compound, space group, system, lab value, functional, remark, result
monoclinic Mo2WRu3Ni6, C2/m, "(001) plane strained biaxially by -3.6%, remaining dimensions unchanged", -, PET-OMat-S (machine-learned potential), -, "energy relative to the unstrained cell 68.21 meV/atom; mean in-plane stress, positive in tension -26.49 GPa"
orthorhombic Al3As2Bi, Imm2, at the lattice parameters of Al3As2Sb, -, N12, -, lowest optical phonon at the zone centre (negative if imaginary) 55.90 cm⁻¹
hexagonal Hf4AlN2Te, P-6m2, -, -, DFT-PBEsol, -, volume 16.0 Å³/atom
cubic Sc7In, Fm-3m, -, -, PET-OMAD-S (machine-learned potential), -, longitudinal speed of sound in a polycrystal 4.427 km/s; transverse speed of sound in a polycrystal 2.154 km/s; elastic Debye temperature 253.3 K
tetragonal SbB3As4, P-4m2, -, -, PET-MAD-S 1.6 (machine-learned potential), -, lowest optical phonon at the zone centre (negative if imaginary) -72.76 cm⁻¹
monoclinic Cd3Sn3Se2Te4, C2/m, at the lattice parameters of Pb3Sn3Se2Te4, -, PET-MAD-S 1.6 (machine-learned potential), -, lowest optical phonon at the zone centre (negative if imaginary) -84.15 cm⁻¹
LaYPt2, Amm2, -, -, GAM, -, volume 24.9 Å³/atom
monoclinic HfSe3, P21/m, biaxially strained by -1% in the (001) plane, "unstrained HfSe3 (type B, P21/m): highest zone-centre phonon = 296 cm⁻¹ (Ag diatomic stretching mode, Raman scattering)", r2SCAN+D3(BJ), without LO-TO splitting, highest zone-center phonon frequency 291 cm-1
tetragonal Ni2CuAl4, I4/mmm, -, -, r2SCAN+rVV10, -, formation energy -0.42 eV/atom
La2Zn2PSbO2, P4mm, +1.5% uniaxial strain along [100], -, DFT-HSE06, -, theoretical smallest direct gap 0.719 eV
LiSrAs, P63/mmc, -, -, DFT-PBEsol, -, formation energy -1.04 eV/atom
B2NP, Pmn21, -2.25% uniaxial strain along [010], -, DFT-r2SCAN, -, "energy relative to the unstrained cell 8.497 meV/atom; uniaxial stress, positive in tension -13.84 GPa"
beta-Sn, -, -, -, DFT (LDA), -, density of states within about 0.4 eV of the Fermi level 0.499 states/eV per atom
tetragonal LaYH4, P4/nmm, (2+2) SL, -, DFT-r2SCAN, -, formation energy -0.76 eV/atom
Ca3Zn2P4, C2/m, -, -, B3LYP, -, theoretical band gap 0.27 eV
monoclinic Sr4GeSeI2, P2/m, at the lattice parameters of Sr4GeTeI2, -, optB88-vdW, doubtful: the gap is so narrow that the bands may be crossed or inverted, theoretical band gap 0.12 eV
Al4AsSe3, I4/mmm, -, -, DFT-HSE06, without LO-TO splitting, highest zone-center phonon frequency 235 cm-1
rhombohedral CsOsF6, R-3m, sheared by +1.2% between the [1-100] and [11-20] axes, -, DFT-HSE06, -, mean distance to the nearest neighbour 2.042 Å; shortest distance from F to its first shell of neighbours 1.880 Å; longest distance from F to its first shell of neighbours 1.880 Å
MnO, Cmc21, -2% biaxial strain in the (001) plane, "unstrained MnO (phase not stated): ordered moment = 4.58 μB (for Mn, type-II antiferromagnetic phase)", LDA+U, -, "largest spin moment on one atom 4.438 μB; energy relative to the unstrained cell 4.355 meV/atom; mean in-plane stress, positive in tension -2.661 GPa"
trigonal ordered ZrSSe0.5Te0.5, P3m1, biaxially strained by +1% in the (0001) plane, -, rVV10, -, theoretical band gap 0.00 eV
cubic CuZn3Te4, P-43m, biaxially strained by -1% in the (110) plane, -, MACE-MPA-0 (machine-learned potential), -, "energy relative to the unstrained cell 1.250 meV/atom; mean in-plane stress, positive in tension -0.679 GPa"
PtSiS, Pca21, at 15 GPa, -, evGW0@r2SCAN, -, theoretical smallest direct gap 2.784 eV
tetragonal Ti4RhPd, P4/mmm, -, -, DFT-r2SCAN, -, volume 15.6 Å³/atom
hexagonal MoSi2C3, P63mc, -, -, optB88-vdW, -, density of states within about 0.4 eV of the Fermi level 0.326 states/eV per atom
Ga2PSb, R3m, +2.4% uniaxial strain along [0001], -, PET-MAD-S 1.6 (machine-learned potential), -, "energy relative to the unstrained cell 4.991 meV/atom; uniaxial stress, positive in tension 2.714 GPa"
hexagonal Y4C2SbP, P-6m2, -, -, r2SCAN+rVV10, -, density of states within about 0.2 eV of the Fermi level 0.306 states/eV per atom
tetragonal ordered IrGa0.2Al0.8, P4/mmm, -, -, DFT-r2SCAN, -, phonon-limited resistivity at 300 K 4.8 μΩ cm
KRbAsOF5, Imm2, -, -, r2SCAN+D4, -, mean electronic relative permittivity 2.055; long-wavelength refractive index (mean over directions) 1.434
hexagonal ZrCuSn, P63mc, -, -, optPBE-vdW, -, volume 19.2 Å³/atom
tetragonal CaHg2Zn2Se5, I-4m2, -, -, TASK, -, hole mass (harmonic mean over directions) 0.641 m_e
monoclinic ordered MgSe0.125S0.125Te0.75, Pm, -, -, HISS, without LO-TO splitting, highest zone-center phonon frequency 318 cm-1
tetragonal ordered Sc0.875In0.125N, I4/mmm, -, -, SevenNet-l3i5+D3(BJ) (machine-learned potential), -, bulk modulus 209 GPa